Simulation summary

According to PET-OMat-S+D3(BJ) (machine-learned potential), SnZrO4 (P-3m1, trigonal) has a cell volume per atom of 13.8 Å³/atom.
According to LDA, CdSn5O6 (Cmm2) has a cell volume per atom of 16.3 Å³/atom.